DFT results

compound; case; functional; remark; result
As-doped γ-InSe (space group R3m), 2% As on the Se sublattice, 3.4×10²⁰ cm⁻³; bulk layered host, neutral dopants in periodic supercell geometry at the site neighboring 3 In (bottom half of the layer in z), lattice held at undoped r2SCAN+rVV10 values, site sym. 3m, w/o SOC; r2SCAN on r2SCAN+rVV10 geometries; "the same calculation in HSE06 missed its lab check; another form is close in energy, and other methods may prefer it"; "optical effective mass along c (undoped host with as many holes in rigid bands) 0.212 m_e; optical effective mass perpendicular to c (undoped host with as many holes in rigid bands) 1.41 m_e"
MoTe2 (2H polytype, P63/mmc) containing 2.6×10²⁰ As atoms per cm³ on 1% of its Te lattice sites; bulk layered compound, periodic impurities in the neutral charge state, lattice vectors from r2SCAN+rVV10 before doping, SOC off; LAK on r2SCAN+rVV10 geometries; the same calculation in HSE06 missed its lab check; "optical effective mass along c (undoped host with as many holes in rigid bands) 1.71 m_e; optical effective mass perpendicular to c (undoped host with as many holes in rigid bands) 0.971 m_e"
wz-CdS (P6_3mc) with Ga substituting on 6.25% of the Cd sites, 1.2×10²¹ cm⁻³; periodic impurity array (q = 0), undoped r2SCAN+rVV10 latt. params., w/o SOC; LAK on r2SCAN geometries; the same calculation in HSE06 missed its lab check; "optical effective mass along c (undoped host with as many electrons in rigid bands) 0.490 m_e; optical effective mass perpendicular to c (undoped host with as many electrons in rigid bands) 0.518 m_e"
R3m InGaZnO4 with Hf substituted for 4% of the Zn atoms (4.9×10²⁰ cm⁻³); Ga/Zn layer-ordered crystal, periodic neutral dopants, pristine r2SCAN cell, no SOC; r²SCAN; the same calculation in HSE06 missed its lab check; "optical effective mass along c (undoped host with as many electrons in rigid bands) 0.424 m_e; optical effective mass perpendicular to c (undoped host with as many electrons in rigid bands) 0.411 m_e"
wurtzite CdSe (P63mc) with In on 6.25% of the Cd sites (1.1×10²¹ cm⁻³); periodic array of neutral dopants, at the undoped r2SCAN+rVV10 lattice, no spin-orbit coupling; HSE06 on r2SCAN geometries; this method missed its lab check; "optical effective mass along c (undoped host with as many electrons in rigid bands) 0.422 m_e; optical effective mass perpendicular to c (undoped host with as many electrons in rigid bands) 0.454 m_e"
heavily doped InGaZnO4 (R3m) in which 1.4×10²¹ arsenic atoms per cm³ replace 11.1% of the zinc atoms; structure with Ga and Zn occupying different layers, periodically repeated neutral dopant, undoped r2SCAN lattice parameters, site symmetry 1, scalar-relativistic; HSE06 on r2SCAN geometries; "this method missed its lab check; another form is close in energy, and other methods may prefer it"; "optical effective mass along c (undoped host with as many electrons in rigid bands) 0.534 m_e; optical effective mass perpendicular to c (undoped host with as many electrons in rigid bands) 0.424 m_e"
2H-MoTe2 (P63/mmc) with Sb on 1% of the Te sites (2.6×10²⁰ cm⁻³); bulk layered crystal, periodic array of neutral dopants, at the undoped r2SCAN+rVV10 lattice, no spin-orbit coupling; r2SCAN on r2SCAN+rVV10 geometries; the same calculation in HSE06 missed its lab check; "optical effective mass along c (undoped host with as many holes in rigid bands) 1.85 m_e; optical effective mass perpendicular to c (undoped host with as many holes in rigid bands) 1.14 m_e"
Zn2SnO4 (P4122) with Cl on 6.25% of the O sites (3.1×10²¹ cm⁻³); periodic array of neutral dopants, site beside 3 Zn and 1 Sn, at the undoped r2SCAN lattice, no spin-orbit coupling; LAK on r2SCAN geometries; the same calculation in HSE06 missed its lab check; "optical effective mass along c (undoped host with as many electrons in rigid bands) 0.566 m_e; optical effective mass perpendicular to c (undoped host with as many electrons in rigid bands) 0.579 m_e"
Si3Ge (P-4m2) doped with thallium to 7.5×10²⁰ cm⁻³ (2.08% of the silicon sites); ordered (non-random) alloy, ordered array of neutral dopants, site adjacent to 2 Si and 2 Ge atoms, undoped-host r2SCAN cell, site point group C2v, SOC off; r²SCAN; "the same calculation in HSE06 missed its lab check; another form is close in energy, and other methods may prefer it"; "optical effective mass along c (undoped host with as many holes in rigid bands) 0.343 m_e; optical effective mass perpendicular to c (undoped host with as many holes in rigid bands) 0.344 m_e"
Sn-doped InN (P63mc, 1.39% of In sites substituted, 4.5×10²⁰ cm⁻³); periodically repeated neutral dopants, lattice constants fixed at the undoped r2SCAN values, no SOC; r²SCAN; the same calculation in HSE06 missed its lab check; "optical effective mass along c (undoped host with as many electrons in rigid bands) 0.314 m_e; optical effective mass perpendicular to c (undoped host with as many electrons in rigid bands) 0.344 m_e"